Calculated properties

Na₄Ra₃Sb₄ (No. 71) by r²SCAN+rVV10 → number of electrons in occupied 5s states per Sb atom 1.8, occupied Sb 5s band center relative to the valence band maximum -8.23 eV, number of electrons in occupied 5p states per Sb atom 4.6, occupied Sb 5p band center relative to the valence band maximum -1.40 eV
LaPd₄Te₂ (No. 136) by r2SCAN meta-GGA → number of electrons in occupied 5d states per La atom 2.1, centre of gravity of the occupied La 5d states with respect to the Fermi energy -3.04 eV, number of electrons in occupied 4f states per La atom 0.2, centre of gravity of the occupied La 4f states with respect to the Fermi energy -1.66 eV, number of electrons in occupied 4d states per Pd atom 9.4, centre of gravity of the occupied Pd 4d states with respect to the Fermi energy -2.65 eV
FePdPt2O6 (Cmmm) by r²SCAN+U → number of electrons in occupied 2p states per O atom 4.9, occupied O 2p band center relative to the valence band maximum -4.85 eV
CaMnAs₂ (No. 129) by r2SCAN meta-GGA → number of electrons in occupied 3d states per Mn atom 5.6, centre of gravity of the occupied Mn 3d states with respect to the Fermi energy -3.48 eV, number of electrons in occupied 4s states per As atom 1.8, centre of gravity of the occupied As 4s states with respect to the Fermi energy -10.90 eV, number of electrons in occupied 4p states per As atom 4.1, centre of gravity of the occupied As 4p states with respect to the Fermi energy -2.94 eV